We ran HSE06 on Au on Si's site with added H near the interface of SiO2 on Si0.75Ge0.25(001) strained to Si (distance from interface 1 into the Si0.75Ge0.25: 3.6 Å) (remark: one site in one model) and found that its net spin polarization N↑ − N↓ in charge state +1 is 1 Bohr magnetons and its largest Hirshfeld atomic magnetic moment, on Si, in charge state +1 is 0.22 Bohr magnetons. When the Ir(C2H4)2(acac) adsorbate on Ir(211) in the presence of 6.6 pre-adsorbed CH3 per nm² (1.82 nm² cell, acac: acetylacetonate) is calculated with rev-vdW-DF2 (remark: this method missed its lab check on clean surfaces; it may split as it lands; it binds differently on the clean surface), the adsorption energy penalty vs. the clean surface (positive = weaker binding) is 2.45 eV. We ran transition-state theory on HSE06-D3(BJ)//r2SCAN+rVV10 with a CCSD(T) cluster correction on the etch step (*O)SiF3 + F(g) → *O• + SiF4(g) (F• breaking the last Si-O back bond, from the Si side; once the site has reacted with 2 HF) on (101) surface of α-cristobalite SiO2 with 4.9 F/nm² (cell area 1.63 nm²) (remark: this method missed its lab check on barriers; a barrierless path may exist; semilocal DFT tends to lower or remove radicals' barriers) and found that its log10 of the reaction rate per free site (s⁻¹) from the gas at 1 Torr and 25 °C is -7.3, its log10 of the reaction rate per free site (s⁻¹) from the gas at 1 Torr and 250 °C is -2.4 and its log10 of the reaction rate per free site (s⁻¹) from the gas at 1 Torr and 600 °C is 0.2. When an O atom (bonded to 3 Zn; to 4 Zn without the defect; 2.98 Å from the defect) at interstitial H (charge -1; as H on metal; nearest metals Zn at 1.6 Å, Zn at 1.7 Å, Zn at 2.4 Å, Zn at 2.5 Å and In at 3.1 Å) in amorphous In-Zn oxide (In:Zn = 1:5) is calculated with LAK on r2SCAN geometries (remark: such values missed their lab check; a learned potential made the glass; usually not the lowest form at this charge), the C_Q (e²qQ/h) of ¹⁷O is -3.85 MHz. When interstitial H near the interfaces of ZrO2 over SiO2 on Si(001) (1.4 Å into amorphous ZrO2 from interface 3 (the second SiO2/ZrO2 interface), bonded to 1 O at charge +1 and to 2 Zr at charge -1) is calculated with HSE06 (remark: one site in one model; not converged with the cell's size; this method missed its lab check), the thermodynamic transition level ε(+1/-1) relative to the Si valence band maximum is 0.52 eV, the separation of the Si conduction-band bottom from the +1/-1 charge-state transition level, E_CBM − ε is 0.61 eV, the +1/-1 trap level above the valence band edge of amorphous ZrO2 is 3.79 eV, the separation between the amorphous ZrO2 conduction-band edge and the +1/-1 trap level, EC − Et is 1.27 eV, the +1/-1 trap level above the valence band edge of amorphous SiO2 is 4.37 eV and the separation between the amorphous SiO2 conduction-band edge and the +1/-1 trap level, EC − Et is 3.11 eV. When the Ga_Zr-Ga_Zr associate in monoclinic ZrO2 (P2_1/c) (charge -1, spin 1/2, about C1 symmetry, nucleus: Zr with 7 O at 2.03 to 2.29 Å, 2.2 Å from the atom with the most spin) is calculated with DD-PBE0 on HSE06 geometries (remark: this charge is never the stable one), the CQ(⁹¹Zr) is 31.5 MHz and the N↑ − N↓ in the atom's Voronoi cell is -0.007 electrons. When SiHCl3 adsorbed on Si-terminated TaSi2(10-12) precovered with 15.7 F per nm² (1.53 nm² cell) is calculated with RPBE//rev-vdW-DF2 (remark: the same calculation in rev-vdW-DF2 missed its lab check on clean surfaces; the surface itself rearranges; the layer rearranges into a lower form than its reference; an adsorbed state may be short-lived; the layer has a lower arrangement that the search missed; the search may have missed a lower arrangement of the layer; may include a further rebuilding of the surface), the adsorption energy penalty vs. the clean surface (positive = weaker binding) is -0.05 eV. We ran HISS + one-dimensional multiphonon theory with HSE06 coupling on the H_i-Ca_Hf associate in monoclinic HfO2 (P2_1/c) (overall spin moment 1 μB when the defect charge is -2, 0 μB when it is -3, metastable arrangement when it is -2) (remark: one charge is never the lowest (negative U); the pair isn't bound at some charges; depends on where the coupling is taken; such values missed their lab check badly, and real capture can be far faster) and found that its electron capture cross-section σn at 300 K via direct multiphonon emission, defect charge q = -2 before capture is 3.1e-19 cm². We ran r²SCAN on an O atom (bonded to 2 Ga and 1 Zn; 2.83 Å from the defect) at an O vacancy holding one H (charge +1; as H on metal; the missing O was bonded to 2 Ga and 1 Zn; nearest metals Ga at 1.8 Å, Zn at 2.0 Å, Ga at 2.8 Å, Ga at 3.5 Å and Ga at 3.6 Å) in gallium zinc oxide (amorphous, 1 Ga per 1 Zn) (remark: such values missed their lab check; a learned potential made the glass) and found that its C_Q (e²qQ/h) of ¹⁷O is 5.09 MHz and its EFG tensor asymmetry is 0.61. We ran RPBE on isolated Mn(ads) at step B (triangular microfacet) of Al(111) (remark: the adatom is metastable, as it's lower once it enters or rearranges the surface) and found that its energy change on moving from the terrace to the foot of the step is -0.899 eV. When the Si-N pair (Si on Ru's site and interstitial N) in Ru (P63/mmc) (96-site supercell, 1.71 Å apart, sharing no host neighbours, N beside 4 Ru) is calculated with PBEsol on rescaled r2SCAN geometries (remark: not checked against measurements; the interaction reaches far, so further shells and periodic images may matter), the binding energy (positive for attraction) is 0.414 eV. When antipolar orthorhombic (Pbca) Hf0.5Zr0.5O2 with Sc on 12.5% of the cation sites and W on 6.25% of the cation sites (stress-free, one quasi-random Hf13Zr13Sc4W2O64 cell) is calculated with r2SCAN+rVV10 (remark: not checked against measurements), the energy referenced to the polar Pca21 structure is -8.9 meV per formula unit. When the band of the antisymmetric deformation of CH3 bonded to O (2 modes per cell) at the reacting site before the step OMe* + H* → MeOH (earlier: MeOH dissociates at a bond to H) on uncovered (110) face of molybdenum (simulation cell of 1.1 nm²) is calculated with rev-vdW-DF2 (remark: not checked against measurements), the IR band intensity per simulation cell (electric field along the surface normal) is 0.1 km/mol. We ran LAK on r2SCAN geometries on a Zn atom (with a share of the trapped electrons; neighbours O at 1.96, 1.99 and 2.04 Å; nearest metal Ga at 2.39 Å; 4.61 Å from the defect) at an O vacancy holding one H (charge -1; as H on metal; the missing O was bonded to 1 In, 1 Ga and 2 Zn; nearest metals Zn at 1.9 Å, Zn at 2.0 Å, Ga at 2.2 Å, In at 2.2 Å and Ga at 3.4 Å) in amorphous In-Ga-Zn oxide (In:Ga:Zn = 1:4:1) (remark: such values missed their lab check; a learned potential made the glass; metals trap two of the electrons, and in HSE06 such forms are almost never as stable as charge +1; includes a lasting rearrangement of the glass) and found that its ⁶⁷Zn quadrupole coupling constant (C_Q) is 12.3 MHz and its EFG tensor asymmetry is 0.48. We ran PBEsol on a 5-atom Mg cluster on a single sheet of h-BN (most stable configuration found, no reaction with the surface) (remark: the same calculation in r2SCAN+rVV10 missed its lab check; a larger cell may hold a lower, longer shape) and found that its energy released per atom when isolated adatoms aggregate into the cluster (positive if exothermic) is 0.44 eV, its energy cost of splitting off one atom as an isolated adatom is 0.49 eV, its E/atom above the bulk metal is 1.21 eV, its Eb/n relative to isolated gas-phase atoms (positive = bound) is 0.51 eV and its E_3 + E_2 − EN (adsorbed clusters, N the total number of atoms) is 1.34 eV. When the transition state of the gas-phase silylation IrCl(CO)3 + SiHCl3 → Ir(SiCl3)(CO)3 + HCl (singlet path, step 2 of 2) is calculated with ωB97X-D3(BJ), the H–Cl distance (bond formed in the reaction) is 1.48 Å and the Mayer bond index of the H-Cl bond that the reaction creates is 0.58.